* trigonal Hf3SnO8 (P3m1): SevenNet-l3i5 (machine-learned potential) formation energy -2.80 eV/atom
* cubic Cr4FeMnS8 (F-43m): MACE-MPA-0 (machine-learned potential) (remark: not the ground state) formation energy -0.61 eV/atom
* MgZn2-type Fe2Sc, spins ferromagnetic: PBEsol formation energy -0.28 eV/atom
* monoclinic Ga2Cu2S3Se (C2), C2 order with 42% unlike pairs: PET-OMat-S+D3(BJ) (machine-learned potential) formation energy -0.59 eV/atom
* wurtzite MgSe (P63mc): PBEsol formation energy -1.22 eV/atom; vs measured: MgSe (NaCl type (B1), Fm-3m): formation enthalpy = -272 kJ/mol (298 K)
* rock-salt lanthanum monotelluride (Fm-3m): LDA formation energy -1.62 eV/atom; vs measured: formation enthalpy = -279.2 kJ/mol (298 K, Knudsen effusion mass spectrometry)
* trigonal In2Co3 (P-3m1): SevenNet-0 (machine-learned potential) (remark: not the ground state) formation energy 0.19 eV/atom
* monoclinic VW2Ge2Si4 (C2/m): r2SCAN formation energy -0.20 eV/atom
* cubic AlOs2Ta (Fm-3m): PBEsol formation energy -0.50 eV/atom
* hexagonal niobium nitride (P6_3mc): r2SCAN formation energy -0.90 eV/atom; vs measured: NbN (phase not stated): formation enthalpy = -59 kcal/mol (298 K)
* tetragonal GeAs2S2Te2 (I-4m2): PBE formation energy 0.14 eV/atom
* CdZnV4O8 (F-43m): PBE (remark: doubtful: it includes the strain energy of another functional's geometry) formation energy -1.89 eV/atom